At the derived from HSE06, and from the study of a defect (r2SCAN, against HSE06's band edges) level, interstitial H in Sr3Ga3Ge2TaO14 (P321) shows a formation energy of H⁺ with the Fermi level at the H donor level of 1.85 eV.
According to derived from HSE06, and from the study of a defect (r2SCAN, against HSE06's band edges), a H interstitial defect (Hᵢ) in VBi₃O₇ (P1̄) has a formation energy of H⁺ with the Fermi level at the H donor level of 1.21 eV.
At the derived from HSE06, and from the study of a defect (r2SCAN, against HSE06's band edges) level, interstitial H in LiGa2ZrTa3O13 (P21) shows a formation energy of H⁺ with the Fermi level at the H donor level of 1.61 eV.
According to derived from HSE06, and from the study of a defect (r2SCAN, against HSE06's band edges), interstitial H in AcVO4 (P21/c) has a formation energy of H⁺ with the Fermi level at the H donor level of 1.50 eV.
According to derived from HSE06, and from the study of a defect (r2SCAN, against HSE06's band edges), a H interstitial defect (Hᵢ) in Be₂La₂O₅ (C2/c) has a formation energy of H⁺ with the Fermi level at the H donor level of 1.72 eV.
According to derived from HSE06, and from the study of a defect (r2SCAN, against HSE06's band edges, with one trapped carrier's self-interaction removed), and from the study of a defect (r2SCAN, against HSE06's band edges), a H interstitial defect (Hᵢ) in TiGa₂Li₂GeO₈ (P2₁2₁2₁) has a formation energy of H⁺ with the Fermi level at the H donor level of 1.43 eV.
According to derived from HSE06, and from the study of a defect (r2SCAN, against HSE06's band edges, with one trapped carrier's self-interaction removed), and from the study of a defect (r2SCAN, against HSE06's band edges), a H interstitial defect (Hᵢ) in TiHfO₄ (I4₁md) has a formation energy of H⁺ with the Fermi level at the H donor level of 1.41 eV.
At the derived from HSE06, and from the study of a defect (r2SCAN, against HSE06's band edges, with one trapped carrier's self-interaction removed), and from the study of a defect (r2SCAN, against HSE06's band edges) level, a H interstitial defect (Hᵢ) in Ga₂Ge₂O₇ (P2₁/c) shows a formation energy of H⁺ with the Fermi level at the H donor level of 1.37 eV.
At the derived from HSE06, and from the study of a defect (r2SCAN, against HSE06's band edges) level, a H interstitial defect (Hᵢ) in Y₂CaO₄ (Fd3̄m) shows a formation energy of H⁺ with the Fermi level at the H donor level of 2.18 eV.
According to derived from HSE06, and from the study of a defect (r2SCAN, against HSE06's band edges), a H interstitial defect (Hᵢ) in ferroelectric orthorhombic HfO₂ has a formation energy of H⁺ with the Fermi level at the H donor level of 2.14 eV.
According to derived from HSE06, and from the study of a defect (r2SCAN, against HSE06's band edges), interstitial H in CdTiO3 (R3c) has a formation energy of H⁺ with the Fermi level at the H donor level of 1.92 eV.
According to derived from HSE06, and from the study of a defect (r2SCAN, against HSE06's band edges), a H interstitial defect (Hᵢ) in HfBaSi₃O₉ (P6̄c2) has a formation energy of H⁺ with the Fermi level at the H donor level of 2.16 eV.
According to derived from HSE06, and from the study of a defect (r2SCAN, against HSE06's band edges, with one trapped carrier's self-interaction removed), and from the study of a defect (r2SCAN, against HSE06's band edges), a H interstitial defect (Hᵢ) in MgGeO₃ ilmenite has a formation energy of H⁺ with the Fermi level at the H donor level of 3.00 eV.
According to derived from HSE06, and from the study of a defect (r2SCAN, against HSE06's band edges), interstitial H in Li2MoO4 (R-3) has a formation energy of H⁺ with the Fermi level at the H donor level of 2.09 eV.
According to derived from HSE06, and from the study of a defect (r2SCAN, against HSE06's band edges), a H interstitial defect (Hᵢ) in InScO₃ (R3c) has a formation energy of H⁺ with the Fermi level at the H donor level of 2.19 eV.
At the derived from HSE06, and from the study of a defect (r2SCAN, against HSE06's band edges) level, a H interstitial defect (Hᵢ) in benitoite-type BaSi₄O₉ shows a formation energy of H⁺ with the Fermi level at the H donor level of 2.52 eV.
At the derived from HSE06, and from the study of a defect (r2SCAN, against HSE06's band edges) level, a H interstitial defect (Hᵢ) in AlInO₃ (P6₃/mmc) shows a formation energy of H⁺ with the Fermi level at the H donor level of 2.28 eV.
According to derived from HSE06, and from the study of a defect (r2SCAN, against HSE06's band edges), a H interstitial defect (Hᵢ) in β-K2SO4-type Ba₂SiO₄ has a formation energy of H⁺ with the Fermi level at the H donor level of 2.26 eV.
At the derived from HSE06, and from the study of a defect (r2SCAN, against HSE06's band edges) level, a H interstitial defect (Hᵢ) in Ta₂SiO₇ (C2/c) shows a formation energy of H⁺ with the Fermi level at the H donor level of 1.89 eV.